Task: estimate the r²SCAN+rVV10 result for Tl2ZrBr6 (R-3, No. 148).
Answer: volume 31.7 Å3/atom